DFT results

r²SCAN gives AgZn$_{2}$F$_{6}$ (space group P4$_{2}$/mnm) an electron mass (in the ab plane) of 12 m_e. r2SCAN+rVV10 gives NaAsTe$_{2}$ (space group C2) an electron mass (along b) of 0.17 m_e, an electron mass (at 11° from c) of 0.27 m_e and an electron mass (at 11° from the normal to the bc plane) of 1.7 m_e. r²SCAN gives ThNCl (space group P4/nmm) an electron mass (in the ab plane) of 0.63 m_e and an electron mass (along c) of 1.0 m_e. r²SCAN gives LiTlF4 (space group I41/a) an electron mass (in the ab plane) of 0.65 m_e and an electron mass (along c) of 0.47 m_e. r²SCAN predicts that BaCrO$_{4}$ (space group Pnma) has an electron mass (along a) of 6.8 m_e, an electron mass (along b) of 9.9 m_e and an electron mass (along c) of 12 m_e. r²SCAN gives CsK2NbO4 (space group I-42m) an electron mass (in the ab plane) of 0.57 m_e and an electron mass (along c) of 0.62 m_e. r²SCAN predicts that BaSm$_{2}$PtO$_{5}$ (space group P4/mbm) has an electron mass (in the ab plane) of 0.76 m_e and an electron mass (along c) of 1.1 m_e. r²SCAN predicts that B8 BeSe has an electron mass (in the ab plane) of 0.45 m_e and an electron mass (along c) of 0.29 m_e. r2SCAN+rVV10 predicts that NaAg$_{2}$SnCl$_{8}$ (space group P2/m) has an electron mass (along b) of 2.0 m_e and an electron mass (at 20° from [101]) of 10 m_e. r²SCAN predicts that BaPd$_{2}$F$_{8}$ (space group C2/m) has an electron mass (at 2° from c) of 1.0 m_e and an electron mass (at 2° from the normal to the bc plane) of 28 m_e. r2SCAN+rVV10 gives ZnInAlTe$_{2}$Se$_{2}$ (space group C2) an electron mass (at 7° from a) of 0.17 m_e, an electron mass (along b) of 0.22 m_e and an electron mass (at 7° from the normal to the ab plane) of 0.25 m_e. r²SCAN gives Sr$_{2}$Pt$_{3}$O$_{8}$ (space group C2/m) an electron mass (along b) of 1.3 m_e, an electron mass (at 6° from [10−1]) of 2.9 m_e and an electron mass (at 26° from the normal to the ab plane) of 5.7 m_e.